H interstitial near the polar-face interfaces of SiO2 on 4H-SiC, model 3 (1.2 Å deep in amorphous SiO2, counted from interface 1 (Si face (0001) of 4H-SiC), coordinated by 1 C at charge +1, by 1 Si at charge -1) was studied in TASK (remark: one site in one model; the same calculation in HSE06 missed its lab check), where its effective correlation energy U (charge 0) equals 0.61 eV.
Within TASK, interstitial O near the Si(111)/SiO2 interface (z = 5.6 Å into a-SiO2 (z = 0 at interface 2), nearest bonded atoms 2 Si at q = 0 and 2 Si at q = -2) (remark: one site in one model; the defect moves or rebonds away from this site; its depth differs with its charge; the same calculation in HSE06 missed its lab check) is found to have an effective correlation energy U (charge -1) of 0.07 eV.
near-interface V_Al, SiO2 on the polar faces of Al0.25Ga0.75N (IF 1, metal-face (0001) Al0.25Ga0.75N against SiO2, depth 5.8 Å in Al0.25Ga0.75N, NN: 4 N) was studied in HSE06 (remark: one site in one model; not converged with the cell's size; an unsure charge correction; this method missed its lab check), where its effective correlation energy U (charge -2) equals 0.41 eV.
Within HSE06, oxygen interstitial close to the amorphous SiO2/amorphous InGaZnO4 interface (located 4.7 Å from interface 1 within a-InGaZnO4, at q = +2 bonded to 1 Ga + 1 In + 1 O, at q = -2 bonded to 2 Ga + 2 In) (remark: one site in one model; includes a wider rearrangement of the stack; the defect moves or rebonds away from this site; not converged with the cell's size; this method missed its lab check) is found to have an effective correlation energy U (charge -1) of -1.26 eV.
interstitial H near the interface of orthorhombic HfO2(100) on amorphous Al2O3 (1.5 Å into the orthorhombic HfO2 from interface 1, bonded to 1 Hf + 1 O at charge +1, bonded to 2 Hf at charge -1) was studied in r²SCAN (remark: one site in one model; the H stays a proton, with its electrons on the stack's own atoms; the same calculation in HSE06 missed its lab check), where its effective correlation energy U (charge 0) equals -2.80 eV.
Within HSE06, interstitial O near the interface of amorphous Al2O3 on amorphous InGa3Zn2O8 (0.8 Å into the amorphous InGa3Zn2O8 from interface 1, bonded to 1 O + 1 Zn at charge +1, bonded to 1 Al + 1 Ga + 1 Zn at charge -2) (remark: one site in one model; includes a wider rearrangement of the stack; the defect moves or rebonds away from this site; its depth differs with its charge; this method missed its lab check) is found to have an effective correlation energy U (charge 0) of 1.03 eV.
Within r²SCAN, an O vacancy near the interface of Al2SiO5 on GaN(0001) (3.3 Å into the amorphous Al2SiO5 from interface 2, the N face, (000-1), of GaN against Al2SiO5, at a site bonded to 1 Al + 1 Si) (remark: one site in one model; a nearby site is lower; a lower state of another sort isn't counted; includes a wider rearrangement of the stack; a lower structure may be missing; the same calculation in HSE06 missed its lab check) is found to have an effective correlation energy U (charge +1) of -1.45 eV.
Within r²SCAN, C_Hf near the a-HfO2/a-InGaZn4O7 interface (z = 1.2 Å into a-HfO2 (z = 0 at interface 1), bonding neighbors: 5 O) (remark: one site in one model; includes a wider rearrangement of the stack; involves a charge at which the stack's own anions bond to each other; the same calculation in HSE06 missed its lab check) is found to have an effective correlation energy U (charge +1) of -1.07 eV.